According to r2SCAN meta-GGA, Bi2 Cs1 In1 Sb2 (space group Pnma) has a bulk modulus of 20 GPa.
At the HSE06 with spin-orbit coupling where it matters, at 300 K level, As2 Ba1 Cd1 Mg1 (space group P4/nmm) (carriers: both) shows a density-of-states mass of the electrons in HSE06 of 0.46 mₑ and a density-of-states mass of the holes in HSE06 of 1.69 mₑ.
At the r2SCAN meta-GGA level, CsSnBi (space group C2221) shows a net magnetic moment of 0.0 μB/atom.
At the r²SCAN+U level, Ni4 O8 Zn1 (space group P63mc) shows a formation energy of -1.0 eV/atom.
At the r²SCAN+rVV10 level, the Ag2 Cd3 I18 Mg5(001) surface (space group P1) shows a surface energy of 0.1 J/m2.
According to r2SCAN meta-GGA, the Nd1 Pd1 Sb2(112) surface (space group P4/nmm) has a work function of 4.2 eV.
According to the Boltzmann equation for a metal (r²SCAN, scaled by Ziman's formula, with PBEsol's spin-orbit correction), B1 Ir2 (space group P63/mmc) has a phonon-limited resistivity at 77 K by Ziman's formula in r2SCAN, with any correction for spin-orbit coupling of 2.47 μΩ cm.
At the HSE06 hybrid DFT level, S1 Se2 Zr1 (space group P21/m) (carriers: electrons) shows an electron mass in HSE06, in the lightest direction of 0.10 mₑ, an electron mass in HSE06, in the heaviest direction of 3.64 mₑ, an assured density-of-states mass of the electrons in HSE06 of 0.93 mₑ, a complexity factor of the electrons in HSE06 of 5.6, an assured complexity factor of the electrons in HSE06 of 5.6 and a least vertical distance from the electrons' band to the next, near its edge, in HSE06 of 0.15 eV.
At the GGA-PBEsol level, Cu6 Mg4 P6 Rh1 (space group Im-3m) shows a bulk modulus of 129 GPa.
According to r²SCAN+rVV10, with independent particles, La3 N4 O1 Ru1 (space group P4/mbm) has a film's extinction coefficient k at 248 nm of 1.19 and a film's refractive index n at 248 nm of 2.39.
At the r2SCAN meta-GGA level, the Cd1 Hg1 P3 Sb1(112) surface (space group P41) (remark: may be polar) shows a surface energy of 0.4 J/m2.
According to r²SCAN+rVV10, Br1 Mo1 Na1 O6 (space group P21212) has a volume of 13 Å³/atom.
According to r2SCAN meta-GGA, Li16Cu32GaGe3Si12 (space group Im-3m) has a net magnetic moment of 0.0 μB/atom.
At the r2SCAN meta-GGA level, the (001) surface of Li2MgMn3GeAs2 (space group Cmme) shows a surface energy of 0.5 J/m2.
According to r2SCAN meta-GGA, Bi1 Ni1 O3 (space group P21/c) has a shear modulus of 61 GPa and a Young's modulus of 159 GPa.
Experiment gives CuO (C2/c) a thermal conductivity of 13.5 W/(m K) (298 K). At the r²SCAN+U level, CuO (space group P42/mmc) (temperature: 300) (remark: without scattering by spins) shows a lattice thermal conductivity in its best direction at 300 K by the Boltzmann equation in r2SCAN+U of 67.69 W/(m K), a mean lattice thermal conductivity with one isotope of each element at 300 K by the Boltzmann equation in r2SCAN+U of 58.11 W/(m K), a lattice thermal conductivity along a at 300 K by the Boltzmann equation in r2SCAN+U of 67.69 W/(m K), a lattice thermal conductivity along b at 300 K by the Boltzmann equation in r2SCAN+U of 67.69 W/(m K) and a lattice thermal conductivity along c at 300 K by the Boltzmann equation in r2SCAN+U of 32.40 W/(m K).
According to r2SCAN meta-GGA, O3 Si1 (space group C2/c) has a net magnetic moment of 0.0 μB/atom.
According to evGW0, K1 Nb1 S2 (space group P63/mmc) has a calculated band gap of 1.4 eV.
According to r2SCAN meta-GGA, LiBaGaP2 (space group I-4m2) has a density of 4.33 g/cm³, an energy above competing phases of -36 meV/atom and a cohesive energy of 3.61 eV/atom.
According to r2SCAN meta-GGA, F6 Li1 Mg1 Ti1 (space group P312) has a volume of 11 Å³/atom.
According to r2SCAN meta-GGA, the Al2 C1 O1(102) surface (space group I-42d) has a surface energy of 2.2 J/m2.
According to r2SCAN meta-GGA, the Ba1 Cu2 Ga2(105) surface (space group I4/mmm) has a surface energy of 0.8 J/m2.
According to r2SCAN meta-GGA, the Ni1 Rh2 Y3(113) surface (space group Cmcm) (no spin) has a surface energy of 1.2 J/m2.
In the lab, Al2SiO5 (Pnnm) shows a shear modulus of 99.1 GPa (andalusite, single crystal, 298 K, isotropic aggregate value). In the lab, Al2SiO5 (sillimanite, Pnma) shows a Young's modulus of 236 GPa (single crystal, isotropic average). According to r2SCAN meta-GGA, Al2SiO5 (space group Pnnm) has a shear modulus of 98 GPa and a Young's modulus of 244 GPa.